First-principles data

CsNaH4N2 (Pm) by rMS-RPBEl => average electron effective mass 0.50 m_e
Tl2CdPbBr6 (R3) by MS0 => average electron effective mass 0.40 m_e
tetragonal Sc₂Sr₃O₆ (I4/mmm) by r²SCAN+rVV10 => average electron effective mass 1.31 m_e
TlNbO3 (R3m) by r²SCAN+D3(BJ) => average electron effective mass 1.06 m_e
tetragonal Be₂GeSiP₄ (I4̄) by r²SCAN => average electron effective mass 0.33 m_e
trigonal Zn₃CdSe₂Te₂ (P3m1) by r²SCAN => average electron effective mass 0.11 m_e
tetragonal ZnAgCuGeS₄ (I4̄) by r²SCAN => average electron effective mass 0.16 m_e
monoclinic SrSF₆ (C2/m) by PBEsol => average electron effective mass 1.32 m_e
monoclinic GaAl₂InAs₂Sb₂ (Pm) by LMBJ => average electron effective mass 0.12 m_e
monoclinic Zn₃MgHg₂S₆ (Cm) by PBEsol => average electron effective mass 0.12 m_e
cubic RhMgAgH₆ (F4̄3m) by PBEsol => average electron effective mass 0.59 m_e
tetragonal CdNaRbS₂ (I4̄m2) by r²SCAN => average electron effective mass 0.27 m_e
CsRbCa2As2 (P4mm) by HSE06 => average electron effective mass 0.23 m_e
rhombohedral Zn₅CdMgS₇ (R3m) by PBEsol => average electron effective mass 0.18 m_e
Ga2AlPAs2 (P3m1) by mBJ (remark: doubtful) => average electron effective mass 0.13 m_e
Al6PAs5 (P-4m2) by r²SCAN => average electron effective mass 0.31 m_e